Simulation summary

tetragonal CaNiCuSi$_2$ (I$\bar{4}$m2, #119), neutral point defect V$_{\mathrm{Ni}}$, 25-atom supercell by PBEsol => density of states within about 0.4 eV of the Fermi level 0.473 states/eV per atom
hexagonal LaIr (P6$_3$/mmc, #194), point defect Y$_{\mathrm{La}}$, site fraction 1/16 by HSE06 => density of states within about 0.4 eV of the Fermi level 0.334 states/eV per atom
cubic TiFe$_4$Au (F$\bar{4}$3m, #216), point defect Sc$_{\mathrm{Ti}}$, site fraction 1/4 by PBEsol => density of states within about 0.4 eV of the Fermi level 0.971 states/eV per atom, spin polarisation near the Fermi level -26.33 %, net spin moment of the cell 28.47 μB, largest spin moment on one atom 1.928 μB
monoclinic Au$_8$CuGe$_2$ (C2/m, #12), neutral point defect N$_{\mathrm{i}}$, 33-atom supercell by HSE06 => density of states within about 0.4 eV of the Fermi level 0.248 states/eV per atom
cubic MgScRh$_4$ (F$\bar{4}$3m, #216), neutral point defect V$_{\mathrm{Sc}}$, 24-atom supercell by v2-sregTM => density of states within about 0.4 eV of the Fermi level 0.904 states/eV per atom
ScZrP2 (R-3m), neutral Zr vacancy, 52-atom cell by PBEsol => density of states within about 0.4 eV of the Fermi level 0.302 states/eV per atom
tetragonal Hf$_2$PdNi$_3$Al$_2$ (P$\bar{4}$m2, #115), point defect Fe$_{\mathrm{Ni}}$ (site 2 of 3), site fraction 1/12 by BLYP => density of states within about 0.4 eV of the Fermi level 0.635 states/eV per atom
D019 Fe3Ga (P63/mmc), Mg substituting for Fe, 1 in 18 by r2SCAN => density of states within about 0.4 eV of the Fermi level 0.582 states/eV per atom, spin polarisation near the Fermi level -41.42 %, net spin moment of the cell 43 μB, largest spin moment on one atom 2.753 μB
tetragonal Mg$_2$NiAu$_4$ (I4/mmm, #139), neutral point defect Ni$_{\mathrm{Au}}$, 28-atom supercell by PBEsol => density of states within about 0.4 eV of the Fermi level 0.341 states/eV per atom
Ta3Te4 (P63/m) by PBEsol => density of states within about 0.4 eV of the Fermi level 0.387 states/eV per atom
orthorhombic Ru$_3$Al$_2$B$_2$ (Cmmm, #65) by r2SCAN+SOC => density of states within about 0.4 eV of the Fermi level 0.388 states/eV per atom
SrSi2 (R-3m), Ba substituting for Sr, 1 in 8 by PBEsol => density of states within about 0.4 eV of the Fermi level 0.219 states/eV per atom
tetragonal Ti$_4$Pd$_4$Zn (I4/mmm, #139) by r2SCAN => density of states within about 0.4 eV of the Fermi level 0.879 states/eV per atom
rhombohedral Sc$_4$RhPd$_2$In (R$\bar{3}$m, #166) by EV93 => density of states within about 0.4 eV of the Fermi level 0.670 states/eV per atom
orthorhombic Y$_2$PdCuAl$_4$ (Amm2, #38), point defect Ga$_{\mathrm{Al}}$ (12-fold site), site fraction 1/16 by optPBE-vdW => density of states within about 0.4 eV of the Fermi level 0.362 states/eV per atom
Sr2Pt4NiSi3 (P-4m2), Sn substituting for Si (5-fold site), 1 in 12 by HSEsol => density of states within about 0.4 eV of the Fermi level 0.422 states/eV per atom
orthorhombic Pd$_4$Pt$_2$Ge$_3$ (Amm2, #38) by HSE06 => density of states within about 0.4 eV of the Fermi level 0.171 states/eV per atom
η-Fe$_5$Si$_3$ by r2SCAN => density of states within about 0.4 eV of the Fermi level 0.683 states/eV per atom, spin polarisation near the Fermi level -57.21 %, largest spin moment on one atom 2.153 μB; vs experiment: ordered moment = 1.05 μB (Mn5Si3 type, for Fe, one of two inequivalent Fe sites)
rhombohedral V$_2$AlN (R$\bar{3}$m, #166) by PBEsol => density of states within about 0.4 eV of the Fermi level 0.929 states/eV per atom
rock-salt TaC (Fm-3m), Fe substituting for Ta, 1 in 16 by r2SCAN (remark: doubtful) => density of states within about 0.4 eV of the Fermi level 0.332 states/eV per atom, net spin moment of the cell 3.641 μB, largest spin moment on one atom 3.377 μB
Hf3Ti2C2N3 (Imm2), neutral Ti vacancy (next to 4 C and 2 N), 50-atom cell by HSE06 => density of states within about 0.4 eV of the Fermi level 0.199 states/eV per atom
tetragonal MgTi$_2$Sn (P4/mmm, #123), point defect Pb$_{\mathrm{Mg}}$, 12.5% Pb substitution by HSE06 => density of states within about 0.4 eV of the Fermi level 0.599 states/eV per atom
monoclinic Mo$_{10}$Si$_5$P (C2, #5) by PBEsol => density of states within about 0.4 eV of the Fermi level 0.710 states/eV per atom
tetragonal Hf$_5$Si$_4$ (P4$_1$2$_1$2, #92), point defect As$_{\mathrm{Si}}$ (site 1 of 2), site fraction 1/16 by HISS => density of states within about 0.4 eV of the Fermi level 0.380 states/eV per atom
trigonal SrPt$_2$B (P3$_2$12, #153), point defect P$_{\mathrm{B}}$, site fraction 1/9 by r2SCAN => density of states within about 0.4 eV of the Fermi level 0.314 states/eV per atom
Ta4W3Mo4 (C2/m), neutral W vacancy (next to 3 Mo, 3 Ta and 2 W), 44-atom cell by r2SCAN+D3(BJ)-ATM => density of states within about 0.4 eV of the Fermi level 0.599 states/eV per atom
Ba4ZnIn2 (I4/mmm), Ga substituting for In, 1 in 8 by HSE06 => density of states within about 0.4 eV of the Fermi level 0.795 states/eV per atom
tetragonal V$_5$Al$_4$ (I4/mmm, #139) by PBEsol => density of states within about 0.4 eV of the Fermi level 0.682 states/eV per atom
cubic Ba$_2$ScSnO$_6$ (Fm$\bar{3}$m, #225), point defect Bi$_{\mathrm{Sn}}$, site fraction 1/4 by HSE06 => density of states within about 0.4 eV of the Fermi level 0.542 states/eV per atom
rock-salt TiN (Fm-3m), Ce substituting for Ti, 1 in 16 by HSE06 (remark: doubtful: the cell isn't fully relaxed) => density of states within about 0.4 eV of the Fermi level 0.259 states/eV per atom
hexagonal La$_3$Sc$_2$Ge$_3$ (P6$_3$/mcm, #193) by PBEsol => density of states within about 0.4 eV of the Fermi level 1.063 states/eV per atom
La2Ir3NiP4 (P-4m2), neutral P-on-Ni antisite, 40-atom cell by PBEsol => density of states within about 0.4 eV of the Fermi level 0.420 states/eV per atom